Compound & System & Functional & Remark & Result \\
\hline
amorphous GaZnO_x (Ga/Zn = 5/1) & Ga atom (bonded to 4 O; 3.55 Å from the defect) at an O vacancy holding one H (charge -1; as H on metal; the missing O was bonded to 3 Ga; nearest metals Ga at 1.6 Å, Ga at 1.7 Å, Ga at 2.1 Å, Ga at 3.2 Å and Ga at 3.6 Å) & r2SCAN & such values missed their lab check; a learned potential made the glass; metals trap two of the electrons & nuclear quadrupole coupling constant C_Q of ⁷¹Ga 17.4 MHz; electric field gradient asymmetry parameter 0.84 \\
reduced-density amorphous InGaZnO4 (ρ = 4.75 g cm⁻³) & Ga atom (bonded to 4 O; 3.30 Å from the defect) at an O vacancy with one H 4.1 Å away (charge +1; as H on metal; the missing O was bonded to 2 Ga and 1 Zn; the metals nearest to the vacant site are Zn at 2.0 Å, Ga at 2.5 Å, Ga at 3.3 Å, In at 3.6 Å and In at 3.7 Å) & LAK on r2SCAN geometries & such values missed their lab check; a learned potential made the glass; includes a lasting rearrangement of the glass & nuclear quadrupole coupling constant C_Q of ⁷¹Ga 18.0 MHz \\
amorphous InGaO_x (In/Ga = 1/5) & Ga atom (neighbours O at 1.88, 1.90, 1.94, 1.95 and 1.96 Å; nearest metal Ga at 2.91 Å; 2.62 Å from the defect) at interstitial H (charge +1; as a hydroxyl; nearest metals Ga at 2.3 Å, Ga at 2.5 Å, Ga at 2.6 Å, Ga at 2.7 Å and Ga at 2.9 Å) & HSE06 on r2SCAN geometries & such values missed their lab check; a learned potential made the glass & nuclear quadrupole coupling constant C_Q of ⁷¹Ga 21.1 MHz; electric field gradient asymmetry parameter 0.34 \\
amorphous InGaO_x (In/Ga = 1/2) & Ga atom (bonded to 5 O; 3.53 Å from the defect) at interstitial H (charge +1; as a hydroxyl; nearest metals Ga at 2.4 Å, In at 2.6 Å, Ga at 3.1 Å, Ga at 3.2 Å and In at 3.2 Å) & r2SCAN & such values missed their lab check; a learned potential made the glass; includes a lasting rearrangement of the glass & nuclear quadrupole coupling constant C_Q of ⁷¹Ga -10.9 MHz; electric field gradient asymmetry parameter 0.28 \\
amorphous In-Ga-Zn oxide (In:Ga:Zn = 2:3:1) & Ga atom (bonded to 4 O; 3.59 Å from the defect) at interstitial H (charge +1; as a hydroxyl; nearest metals Ga at 2.6 Å, In at 2.7 Å, In at 2.7 Å, Zn at 3.2 Å and Ga at 3.2 Å) & r2SCAN & such values missed their lab check; a learned potential made the glass; includes a lasting rearrangement of the glass & nuclear quadrupole coupling constant C_Q of ⁷¹Ga 11.4 MHz; electric field gradient asymmetry parameter 0.67 \\
amorphous Ga2O3 & Ga atom (bonded to 4 O; 2.40 Å from the defect) at an O vacancy holding two H (charge 0; as two H on metals; the missing O was bonded to 3 Ga; nearest metals Ga at 1.7 Å, Ga at 2.1 Å, Ga at 2.9 Å, Ga at 3.2 Å and Ga at 3.5 Å) & LAK on r2SCAN geometries & such values missed their lab check; a learned potential made the glass & nuclear quadrupole coupling constant C_Q of ⁷¹Ga -17.9 MHz \\
amorphous In-Ga-Zn-O (In:Ga:Zn = 1:4:1) & Ga atom (bonded to 4 O; 3.80 Å from the defect) at an O vacancy (charge 0; the missing O was bonded to 3 Ga; nearest metals Ga at 1.5 Å, Ga at 1.7 Å, Ga at 2.5 Å, Ga at 3.3 Å and Ga at 3.5 Å) & LAK on r2SCAN geometries & such values missed their lab check; a learned potential made the glass & nuclear quadrupole coupling constant C_Q of ⁷¹Ga -13.8 MHz \\
amorphous GaZnO_x (Ga/Zn = 2/1) & Ga atom (bonded to 4 O at 1.81 to 1.86 Å), defect-free, quenched sample 8 & r2SCAN & such values missed their lab check; a learned potential made the glass; the sign means little, as η is near 1 & nuclear quadrupole coupling constant C_Q of ⁷¹Ga 9.7 MHz; electric field gradient asymmetry parameter 0.94 \\
amorphous GaZnO_x (Ga/Zn = 1/1) & Ga atom (bonded to 4 O at 1.81 to 1.87 Å) (the 2nd highest in coupling of 3 such), defect-free, quenched sample 8 & HSE06 on r2SCAN geometries & such values missed their lab check; a learned potential made the glass & nuclear quadrupole coupling constant C_Q of ⁷¹Ga 10.5 MHz \\
amorphous GaZnO_x (Ga/Zn = 1/2) & Ga atom (bonded to 4 O at 1.80 to 1.88 Å) (the higher in coupling of 2 such), defect-free, quenched sample 3 & r2SCAN & such values missed their lab check; a learned potential made the glass & nuclear quadrupole coupling constant C_Q of ⁷¹Ga -9.5 MHz; electric field gradient asymmetry parameter 0.72 \\
amorphous InGaO_x (In/Ga = 2/1) & Ga atom (bonded to 5 O at 1.88 to 1.96 Å), defect-free, quenched sample 5 & HSE06 on r2SCAN geometries & such values missed their lab check; a learned potential made the glass & nuclear quadrupole coupling constant C_Q of ⁷¹Ga 24.4 MHz \\
amorphous In-Ga-Zn-O (In:Ga:Zn = 1:3:2) & Ga atom (bonded to 4 O; 3.88 Å from the defect) at interstitial H (charge +1; as a hydroxyl; nearest metals Ga at 2.3 Å, Ga at 2.4 Å, Zn at 2.5 Å, Zn at 2.9 Å and Ga at 3.1 Å) & HSE06 on r2SCAN geometries & such values missed their lab check; a learned potential made the glass; includes a lasting rearrangement of the glass & nuclear quadrupole coupling constant C_Q of ⁷¹Ga 13.9 MHz \\